1. NH3* + Br* → NH2* + HBr* on the Si-terminated (10-11) surface of hexagonal MoSi2: harmonic transition-state theory on rev-vdW-DF2 (remark: this method missed its lab check on barriers; the surface itself rearranges) log10 of the forward rate constant in s⁻¹ at 200 °C, per site at unit coverages -0.6, log10 of the forward rate constant in s⁻¹ at 300 °C, per site at unit coverages 1.8, log10 of the forward rate constant in s⁻¹ at 400 °C, per site at unit coverages 3.4
2. reaction C5H6* → C5H5* + H* on the Al-terminated Al3Ti(110) surface: harmonic transition-state theory on optB88-vdW//rev-vdW-DF2 (remark: the same calculation in rev-vdW-DF2 missed its lab check on barriers) decadic logarithm of the forward rate coefficient in s⁻¹ at 200 °C 7.0, decadic logarithm of the forward rate coefficient in s⁻¹ at 300 °C 8.2, decadic logarithm of the forward rate coefficient in s⁻¹ at 400 °C 9.1, log10 of the probability of reaction per surface impingement from the gas at 300 °C -1.8
3. SiCl3CH3* → CH3* + SiCl3* on Si-terminated C54-TiSi2(111): harmonic transition-state theory on r2SCAN+rVV10//rev-vdW-DF2 (remark: the same calculation in rev-vdW-DF2 missed its lab check on barriers) decadic logarithm of the forward rate coefficient in s⁻¹ at 200 °C -12.8, decadic logarithm of the forward rate coefficient in s⁻¹ at 300 °C -8.3, decadic logarithm of the forward rate coefficient in s⁻¹ at 400 °C -5.1, log10 of the reverse reaction rate per site in s⁻¹ at unit coverages and 300 °C -9.0, log10 of the probability of reaction per surface impingement from the gas at 300 °C -21.3
4. the reaction SiF4* → SiF3* + F* on Si-terminated IrSi(011) (axes b < a < c): harmonic transition-state theory on optB88-vdW//rev-vdW-DF2 (remark: the same calculation in rev-vdW-DF2 missed its lab check on barriers) decadic logarithm of the forward rate coefficient in s⁻¹ at 200 °C 5.1, decadic logarithm of the forward rate coefficient in s⁻¹ at 300 °C 6.3, decadic logarithm of the forward rate coefficient in s⁻¹ at 400 °C 7.1, log10 of the reverse reaction rate per site in s⁻¹ at unit coverages and 300 °C -3.9, log10 of the probability of reaction per surface impingement from the gas at 300 °C -6.1
5. the reaction N2H4* → 2 NH2* on Mo(110): harmonic transition-state theory on RPBE//rev-vdW-DF2 decadic logarithm of the forward rate coefficient in s⁻¹ at 200 °C 11.3, decadic logarithm of the forward rate coefficient in s⁻¹ at 300 °C 11.7, decadic logarithm of the forward rate coefficient in s⁻¹ at 400 °C 12.0, log10 of the reverse reaction rate per site in s⁻¹ at unit coverages and 300 °C -11.7, log10 of the probability of reaction per surface impingement from the gas at 300 °C 0.0
6. loss of one H atom from adsorbed C2H6 to the Al/Rh-terminated RhAl(110) surface, leaving C2H5* and H*: harmonic transition-state theory on rev-vdW-DF2 (remark: this method missed its lab check on barriers) decadic logarithm of the forward rate coefficient in s⁻¹ at 200 °C 4.7, decadic logarithm of the forward rate coefficient in s⁻¹ at 300 °C 5.9, decadic logarithm of the forward rate coefficient in s⁻¹ at 400 °C 6.8, log10 of the reverse reaction rate per site in s⁻¹ at unit coverages and 300 °C 8.6, log10 of the probability of reaction per surface impingement from the gas at 300 °C -6.2
7. elementary step AlHI* + * → AlI* + H* on θ-CuAl2(001) with Al termination: harmonic transition-state theory on optB88-vdW//rev-vdW-DF2 (remark: the same calculation in rev-vdW-DF2 missed its lab check on barriers) decadic logarithm of the forward rate coefficient in s⁻¹ at 200 °C 8.1, decadic logarithm of the forward rate coefficient in s⁻¹ at 300 °C 8.9, decadic logarithm of the forward rate coefficient in s⁻¹ at 400 °C 9.5, log10 of the reverse reaction rate per site in s⁻¹ at unit coverages and 300 °C 9.9
8. loss of one Cl atom from adsorbed CH3Cl to the N/Ti-terminated TiN(100) surface, leaving CH3* and Cl*: harmonic transition-state theory on rev-vdW-DF2 (remark: this method missed its lab check on barriers; a structure isn't fully relaxed) decadic logarithm of the forward rate coefficient in s⁻¹ at 200 °C 10.1, decadic logarithm of the forward rate coefficient in s⁻¹ at 300 °C 10.8, decadic logarithm of the forward rate coefficient in s⁻¹ at 400 °C 11.3, log10 of the reverse reaction rate per site in s⁻¹ at unit coverages and 300 °C -2.5, log10 of the probability of reaction per surface impingement from the gas at 300 °C -0.7
9. reaction Rh(acac)(CO)2* → Rh(CH3C(O)CHC(CH2)O)(CO)2* + H* on Rh(111) precovered with 5.7 NH per nm², 1.57 nm² cell, acac: acetylacetonate: harmonic transition-state theory on r2SCAN+rVV10//rev-vdW-DF2 (remark: the same calculation in rev-vdW-DF2 missed its lab check on clean surfaces' barriers; the barrier may be too high, as the path starts above the reactants' lowest state; the slab's lower magnetic state isn't used; may be too fast, as any rise to the separated fragments isn't counted) decadic logarithm of the forward rate coefficient in s⁻¹ at 200 °C 7.5, decadic logarithm of the forward rate coefficient in s⁻¹ at 300 °C 8.2, decadic logarithm of the forward rate coefficient in s⁻¹ at 400 °C 8.7, log10 of the reactive sticking coefficient at 300 °C, neglecting site blocking by the layer 0.0
10. the reaction CH3N(C)CH2CHNC* → CH3N(C)CH2CH* + CN* on Al/Co-terminated CoAl(110): harmonic transition-state theory on RPBE//rev-vdW-DF2 decadic logarithm of the forward rate coefficient in s⁻¹ at 200 °C 2.7, decadic logarithm of the forward rate coefficient in s⁻¹ at 300 °C 4.5, decadic logarithm of the forward rate coefficient in s⁻¹ at 400 °C 5.8
11. scission of surface-bound W(C2H5)Cl4 into surface-bound WCl4 and C2H5 on W(110): harmonic transition-state theory on rev-vdW-DF2 (remark: this method missed its lab check on barriers; only an estimate, as no saddle converged) decadic logarithm of the forward rate coefficient in s⁻¹ at 200 °C 9.3, decadic logarithm of the forward rate coefficient in s⁻¹ at 300 °C 9.9, decadic logarithm of the forward rate coefficient in s⁻¹ at 400 °C 10.3, log10 of the reverse reaction rate per site in s⁻¹ at unit coverages and 300 °C 3.7
12. reaction Ru(C2H5)Cp(CO)2* → Ru(cyclo[CCHCHCHCH])(C2H5)(CO)2* + H* on Ru(10-15): harmonic transition-state theory on rev-vdW-DF2 (remark: this method missed its lab check on barriers) decadic logarithm of the forward rate coefficient in s⁻¹ at 200 °C 9.5, decadic logarithm of the forward rate coefficient in s⁻¹ at 300 °C 10.1, decadic logarithm of the forward rate coefficient in s⁻¹ at 400 °C 10.4, log10 of the reverse reaction rate per site in s⁻¹ at unit coverages and 300 °C -5.5, log10 of the probability of reaction per surface impingement from the gas at 300 °C 0.0
13. Ta(CH3)2(a) + H(a) → Ta(CH3)(a) + CH4(a) on TaSi2(10-12) (Si-terminated): harmonic transition-state theory on RPBE//rev-vdW-DF2 log10 of the forward rate constant in s⁻¹ at 200 °C, per site at unit coverages 5.8, log10 of the forward rate constant in s⁻¹ at 300 °C, per site at unit coverages 7.1, log10 of the forward rate constant in s⁻¹ at 400 °C, per site at unit coverages 8.0, log10 of the reverse reaction rate per site in s⁻¹ at unit coverages and 300 °C -1.9
14. CH3NH2(ads) → CH3NH(ads) + H(ads) on Si-terminated Mo3Si(110): harmonic transition-state theory on optB88-vdW//rev-vdW-DF2 (remark: the same calculation in rev-vdW-DF2 missed its lab check on barriers) decadic logarithm of the forward rate coefficient in s⁻¹ at 200 °C 0.5, decadic logarithm of the forward rate coefficient in s⁻¹ at 300 °C 2.8, decadic logarithm of the forward rate coefficient in s⁻¹ at 400 °C 4.4, log10 of the reverse reaction rate per site in s⁻¹ at unit coverages and 300 °C 3.7, log10 of the probability of reaction per surface impingement from the gas at 300 °C -3.6
15. the reaction Al(C2H5)3* → Al(C2H5)2* + C2H5* on Al/Sc-terminated Al3Sc(111) precovered with 10.3 Sc per nm², 1.16 nm² cell: harmonic transition-state theory on r2SCAN+rVV10//rev-vdW-DF2 (remark: the same calculation in rev-vdW-DF2 missed its lab check on clean surfaces' barriers; the surface itself rearranges; the saddle has no imaginary mode on a rigid slab; the program warned about an electronic state; may be too fast, as any rise to the separated fragments isn't counted) decadic logarithm of the forward rate coefficient in s⁻¹ at 200 °C 6.9, decadic logarithm of the forward rate coefficient in s⁻¹ at 300 °C 8.1, decadic logarithm of the forward rate coefficient in s⁻¹ at 400 °C 9.0
16. elementary step SiClF3* → SiF3* + Cl* on the Si-terminated (011) surface of MnP-type RhSi (axes b < a < c): harmonic transition-state theory on optB88-vdW//rev-vdW-DF2 (remark: the same calculation in rev-vdW-DF2 missed its lab check on barriers) decadic logarithm of the forward rate coefficient in s⁻¹ at 200 °C 4.5, decadic logarithm of the forward rate coefficient in s⁻¹ at 300 °C 5.8, decadic logarithm of the forward rate coefficient in s⁻¹ at 400 °C 6.8, log10 of the reverse reaction rate per site in s⁻¹ at unit coverages and 300 °C -4.3, log10 of the probability of reaction per surface impingement from the gas at 300 °C -6.7
17. H abstraction from N2H4* by Me-amd* yielding NH2NH* and HMe-amd* on the (111) surface of iridium, HMe-amd: N,N'-dimethylacetamidine, Me-amd: N,N'-dimethylacetamidinate: harmonic transition-state theory on RPBE//rev-vdW-DF2 (remark: the barrier may be too low, as DFT didn't follow the whole path) log10 of the forward rate constant in s⁻¹ at 200 °C, per site at unit coverages 4.5, log10 of the forward rate constant in s⁻¹ at 300 °C, per site at unit coverages 5.8, log10 of the forward rate constant in s⁻¹ at 400 °C, per site at unit coverages 6.7, log10 of the reverse reaction rate per site in s⁻¹ at unit coverages and 300 °C 9.7
18. the reaction SiI3CH3* → SiI2CH3* + I* on Si-terminated ZrSi2(021) (axes c < a < b): harmonic transition-state theory on RPBE//rev-vdW-DF2 (remark: the reactant is unbound in this method, so this means little) decadic logarithm of the forward rate coefficient in s⁻¹ at 200 °C 13.0, decadic logarithm of the forward rate coefficient in s⁻¹ at 300 °C 13.0, decadic logarithm of the forward rate coefficient in s⁻¹ at 400 °C 13.0
19. scission of surface-bound CH3CH(CH3)NC(CH3)NC(CH3)2O into surface-bound CH3CH(CH3)NC(CH3)N and CH3C(CH3)O on Cu(111): harmonic transition-state theory on rev-vdW-DF2 (remark: this method missed its lab check on barriers) decadic logarithm of the forward rate coefficient in s⁻¹ at 200 °C 5.5, decadic logarithm of the forward rate coefficient in s⁻¹ at 300 °C 6.9, decadic logarithm of the forward rate coefficient in s⁻¹ at 400 °C 7.9, log10 of the reverse reaction rate per site in s⁻¹ at unit coverages and 300 °C 6.0
20. dissociation of adsorbed CH3CH2CH2 into adsorbed CH3CHCH2 and H on Co(0001): harmonic transition-state theory on RPBE//rev-vdW-DF2 decadic logarithm of the forward rate coefficient in s⁻¹ at 200 °C 11.1, decadic logarithm of the forward rate coefficient in s⁻¹ at 300 °C 11.4, decadic logarithm of the forward rate coefficient in s⁻¹ at 400 °C 11.7, log10 of the reverse reaction rate per site in s⁻¹ at unit coverages and 300 °C 8.7
21. SiICH3(ads) → CH3(ads) + SiI(ads) on PtSi(011) with Si termination, axes b < a < c: harmonic transition-state theory on r2SCAN+rVV10//rev-vdW-DF2 (remark: the same calculation in rev-vdW-DF2 missed its lab check on barriers) decadic logarithm of the forward rate coefficient in s⁻¹ at 200 °C 0.5, decadic logarithm of the forward rate coefficient in s⁻¹ at 300 °C 2.6, decadic logarithm of the forward rate coefficient in s⁻¹ at 400 °C 4.1, log10 of the reverse reaction rate per site in s⁻¹ at unit coverages and 300 °C -1.5
22. decomposition of surface-bound SiI3OCH3 to surface-bound CH3O and SiI3 on silicon-terminated NbSi2(10-12): harmonic transition-state theory on RPBE//rev-vdW-DF2 (remark: the path may rise further; a lower path, on which other bonds change too, may exist; only an estimate, as no saddle converged; further bonds break past the saddle; the reactant is unbound in this method, so this means little) decadic logarithm of the forward rate coefficient in s⁻¹ at 200 °C 6.9, decadic logarithm of the forward rate coefficient in s⁻¹ at 300 °C 8.0, decadic logarithm of the forward rate coefficient in s⁻¹ at 400 °C 8.8
23. CH3CHCHC_ads → CH2CHCHC_ads + H_ads step on the Ru/Si-terminated surface of CsCl-type RuSi(110): harmonic transition-state theory on rev-vdW-DF2 (remark: this method missed its lab check on barriers) decadic logarithm of the forward rate coefficient in s⁻¹ at 200 °C 4.0, decadic logarithm of the forward rate coefficient in s⁻¹ at 300 °C 5.6, decadic logarithm of the forward rate coefficient in s⁻¹ at 400 °C 6.7, log10 of the reverse reaction rate per site in s⁻¹ at unit coverages and 300 °C 9.4
24. CH2NH2(ads) → CH2NH(ads) + H(ads) on Al-terminated Al3Ta(110): harmonic transition-state theory on rev-vdW-DF2 (remark: this method missed its lab check on barriers) decadic logarithm of the forward rate coefficient in s⁻¹ at 200 °C 3.2, decadic logarithm of the forward rate coefficient in s⁻¹ at 300 °C 4.9, decadic logarithm of the forward rate coefficient in s⁻¹ at 400 °C 6.1, log10 of the reverse reaction rate per site in s⁻¹ at unit coverages and 300 °C 9.0